rev-vdW-DF2 predicts that SnPbBr4 in #10 (+5.4% shear deformation between [010] and [001]) (remark: doubtful) has a harmonic average of the effective mass of holes over crystal directions of 0.930 m0.
GLLB-SC predicts that NaLiTaNbO6 in #146 ([1-100] axis strained uniaxially by +1%) (remark: doubtful) has a harmonic average of the effective mass of holes over crystal directions of 3.848 m0.
DFT-r2SCAN predicts that Pb2TiSnO6 in #25 has a harmonic average of the effective mass of holes over crystal directions of 0.604 m0.
DFT-PBEsol gives cubic Sr2NiWO6 in Fm-3m (-2.4% biaxial strain in the (111) plane, other dimensions held) (remark: doubtful) a harmonic average of the effective mass of holes over crystal directions of 0.675 m0.
DFT-r2SCAN gives Mg2CdZn2Te5 in Imm2 a harmonic average of the effective mass of holes over crystal directions of 0.381 m0.
DFT-PBEsol predicts that Al2B2N3As in Pmm2 (at 2 GPa) (remark: doubtful) has a harmonic average of the effective mass of holes over crystal directions of 0.397 m0.
DFT-r2SCAN gives NbTi2VO8 in #8 (remark: doubtful) a harmonic average of the effective mass of holes over crystal directions of 6.686 m0.
DFT-PBEsol gives PbHfO2S in #123 (fixed BaHfO2S cell) (remark: doubtful) a harmonic average of the effective mass of holes over crystal directions of 0.384 m0.
rev-vdW-DF2 gives Sc2InGaO6 in #164 (+0.8% isotropic strain within the (0001) plane) a harmonic average of the effective mass of holes over crystal directions of 0.679 m0.
DFT-r2SCAN predicts that BeZnSTe in #8 (+1.6% isotropic strain within the (001) plane) has a harmonic average of the effective mass of holes over crystal directions of 0.347 m0, a strain energy Es of 3.706 meV/atom and an avg. in-plane stress (+ = tension) of 1.829 GPa.
DFT-PBEsol predicts that CsGeBrI2 in #8 has a harmonic average of the effective mass of holes over crystal directions of 0.106 m0, a modulus of rigidity (Hill average) of 7.80 GPa, an isotropic Young's modulus in the Voigt–Reuss–Hill (VRH) scheme of 19.70 GPa, a VRH Poisson's ratio of 0.262 and a longitudinal sound velocity vl (polycrystalline) of 2.303 km s⁻¹.
r2SCAN+D3(BJ)-ATM gives fluorite-type SrCl2 (+2% isotropic strain within the (001) plane) a harmonic average of the effective mass of holes over crystal directions of 1.058 m0, a strain energy Es of 5.793 meV/atom and an avg. in-plane stress (+ = tension) of 1.605 GPa.
PBE+D4 gives K2NaGaP2 in #72 ([010] axis strained uniaxially by -1.5%) (remark: doubtful) a harmonic average of the effective mass of holes over crystal directions of 0.524 m0.
DFT (LDA) gives a sheet of ZrMo2O8 (remark: doubtful) a harmonic average of the effective mass of holes over crystal directions of 5.491 m0.
DFT-r2SCAN gives SnSiO3 in #13 a harmonic average of the effective mass of holes over crystal directions of 1.254 m0.
DFT-PBE predicts that W3MoS8 in P-6m2 has a harmonic average of the effective mass of holes over crystal directions of 0.661 m0.
DFT-r2SCAN gives Ga2AlPAs2 in #119 a harmonic average of the effective mass of holes over crystal directions of 0.204 m0.
DFT-PBE gives Nb2O5 in Cm a harmonic average of the effective mass of holes over crystal directions of 2.033 m0.
DFT-PBE gives PbSO4 in #31 (remark: doubtful) a harmonic average of the effective mass of holes over crystal directions of 0.812 m0.
PBE+D3(BJ) gives GaB3N3As in #25 (remark: doubtful) a harmonic average of the effective mass of holes over crystal directions of 0.394 m0.
DFT-PBE gives ScAlN2 in #123 (-1.5% isotropic strain within the (100) plane) a harmonic average of the effective mass of holes over crystal directions of 0.281 m0, a strain energy Es of 7.726 meV/atom and an avg. in-plane stress (+ = tension) of -8.069 GPa.
DFT-r2SCAN predicts that AlIn3As4 in #215 has a harmonic average of the effective mass of holes over crystal directions of 0.089 m0.
DFT-PBE gives Tl2SnCl6 in #225 (remark: doubtful) a harmonic average of the effective mass of holes over crystal directions of 1.764 m0.
DFT-r2SCAN predicts that RbAgO in #139 (fixed CsAgO cell) (remark: doubtful) has a harmonic average of the effective mass of holes over crystal directions of 4.590 m0.
DFT-PBEsol predicts that Ge5SiN8 in #166 has a harmonic average of the effective mass of holes over crystal directions of 0.744 m0.
rSCAN gives SnSiO4 in #216 (remark: doubtful) a harmonic average of the effective mass of holes over crystal directions of 2.551 m0.
DFT-PBE gives Sn3SiO8 in #71 ((001) in-plane biaxial strain of +2.25%, no out-of-plane cell relaxation) (remark: doubtful: the gap is so narrow that the bands may be inverted) a harmonic average of the effective mass of holes over crystal directions of 1.558 m0.
DFT (LDA) predicts that CsSrBr3 in Cm (on the lattice of CsSrI3) (remark: doubtful: the cells may differ in a second way, such as a distortion that only some of them made, so their differences needn't come from the stated change) has a harmonic average of the effective mass of holes over crystal directions of 2.304 m0.
DFT-PBEsol gives Zn3In2Si3N8 in #6 ([100] axis strained uniaxially by -1.5%) a harmonic average of the effective mass of holes over crystal directions of 0.768 m0, a strain energy Es of 1.749 meV/atom and a σ (uniaxial, tension positive) of -3.130 GPa.
DFT-PBEsol gives cubic RbGeBr3 in Pm-3m (remark: doubtful: the gap is so narrow that the bands may be inverted) a harmonic average of the effective mass of holes over crystal directions of 0.022 m0.
DFT-r2SCAN gives a sheet of SnPtS4 (uniaxial strain of +2% parallel to the shortest primitive vector) a harmonic average of the effective mass of holes over crystal directions of 0.501 m0, a strain energy Es of 3.999 meV/atom and a uniaxial stress (tension positive) of 1.745 N/m.
DFT-PBEsol predicts that Ge3Si3N8 in #6 (-0.5% isotropic strain within the (100) plane) (remark: doubtful) has a harmonic average of the effective mass of holes over crystal directions of 1.341 m0.